Simulation summary

ωB97M-V//r2SCAN+rVV10 predicts that the reaction O-H* + Hf(NO3)4 → O-Hf(NO3)3* + HNO3 on a-SiO2 with an OH site density of 4.1 sites/nm² (slab cell with a surface area of 1.45 nm²) (remark: not checked against measurements; one patch of a glass that a learned potential made; the slab has a lower form) has a reaction energy from the separated reactants to the adsorbed products of -0.98 eV, an E(separated products) − E(separated reactants) of -0.33 eV, a ΔE, separated reactants → separated products, annealed surface of -0.50 eV and a desorption energy of the gaseous by-product of 0.65 eV.
optB88-vdW//rev-vdW-DF2 gives the reaction Al(C2H5)Br2* → AlBr2* + C2H5* on Al/Sc-terminated Al3Sc(111) (remark: this method puts whole depositions too far uphill) a ΔEr (each adsorbed species calculated separately) of 0.41 eV.
optB88-vdW//r2SCAN+rVV10 predicts that the reaction N-H* + Ru(EtCp)(dmpd) → N-Ru(EtCp)* + Hdmpd (Ru(EtCp)(dmpd) = (2,4-dimethylpentadienyl)(ethylcyclopentadienyl)ruthenium) at a full inhibitor layer of acetylacetone (enol) (bound by Hacac + NH2* → C5H7O2* + NH3; 3.4 per nm²), less one molecule per cell, on amorphous Si3N4 with 4.3 NH2 and 4.3 NH per nm² (1.16 nm² cell) (remark: not checked against measurements; its edge-sharing tetrahedra may be unusually reactive; one patch of a glass that a learned potential made; the slab has a lower form) has a reaction energy from the separated reactants to the adsorbed products of 1.54 eV.
optB88-vdW//rev-vdW-DF2 gives SiClF3* ⟶ SiClF2* + F* at the Ni-terminated (100) facet of δ-phase Ni2Si (lattice constants b < a < c) (remark: not checked against measurements) a ΔEr (each adsorbed species calculated separately) of -0.41 eV.
rev-vdW-DF2 on r2SCAN+rVV10 geometries predicts that the reaction Si-C + HF → Si-F + H-C of one molecule with one Si-C bond in SiCO glass without hydrogen (carbon content 9 at.%, represented by Si42C10O64) (at one 1.98 Å bond picked for a low product, with the attacked Si bonded to 3 O and 1 C, and the leaving C to 4 Si at angles of 108°, 108° and 120° to the bond) (remark: the same calculation in r2SCAN+rVV10 missed its lab check on reaction energies; the glass is a bond-switching model) has an overall reaction energy from the free gas molecule and guest-free glass to the product (negative if downhill) of -2.15 eV.
r2SCAN+rVV10//rev-vdW-DF2 gives the decomposition of surface-bound CH3C(O)NC to surface-bound CH2C(O)NC and hydrogen adatom on Ni(111) (remark: not checked against measurements) a ΔEr (each adsorbed species calculated separately) of 0.55 eV.
RPBE//r2SCAN+rVV10 predicts that the etch step (*Ge)2GeH2 + H(g) → (*Ge)GeH3 + *Ge• (H• breaking the Ge-Ge back bond; once the site has reacted with 1 H2) on Si0.5Ge0.5(100) (2×1) reconstruction with one H on each atom of the dimers (A = 1.22 nm² per surface cell) (remark: not checked against measurements; one random arrangement of the alloy) has a ΔE_rxn (separated reactants → product) of -1.06 eV.
optB88-vdW//rev-vdW-DF2 gives EtCpH* → EtCp* + H* on the Ru(10-11) surface (EtCpH: 1-ethylcyclopentadiene) (remark: not checked against measurements) a ΔEr (each adsorbed species calculated separately) of -0.60 eV.
rev-vdW-DF2 predicts that the reaction Si3H8* → SiH3SiH2* + SiH3* on Si-terminated C54-TiSi2(111) precovered with 8.8 Si per nm² (lateral cell area: 1.36 nm²) (remark: not checked against measurements) has a ΔEr (each adsorbed species calculated separately) of -0.88 eV.
RPBE//rev-vdW-DF2 predicts that the reaction SiH2N(CH3)2* → SiHN(CH3)2* + H* on Si-terminated ZrSi2(021) (axes c < a < b) (remark: not checked against measurements) has a ΔEr (each adsorbed species calculated separately) of -0.35 eV.
rev-vdW-DF2 on r2SCAN+rVV10 geometries gives the reaction Si-O + HF → Si-F + H-O of one molecule with one Si-O bond in amorphous SiOCN with 11% H (modelled as Si40O40N18C10H14) (mean over 3 typical bonds) (remark: the same calculation in r2SCAN+rVV10 missed its lab check on reaction energies; the glass is a bond-switching model; at some sites the attacked bond doesn't fully break) an overall reaction energy from the free gas molecule and guest-free glass to the product (negative if downhill) of 0.55 eV.
optB88-vdW//rev-vdW-DF2 predicts that CH3N(CH2)CH2CH2N(CH3)CH3 ligand loss, Ni(CH3N(CH2)CH2CH2N(CH3)CH3)Cl2* → NiCl2* + CH3N(CH2)CH2CH2N(CH3)CH3*, on the Ni/Si-terminated (111) face of NiSi (remark: this method puts whole depositions too far uphill) has a ΔEr (each adsorbed species calculated separately) of -0.12 eV.